First-principles data

B2 Ga2 P3 Sb1 (space group R3m, No. 160), biaxial ε_∥ = +4.5%, (0001) plane / MACE-MPA-0 (machine-learned potential) / energy relative to the unstrained cell: 43.78 meV/atom / mean in-plane stress, positive in tension: 8.031 GPa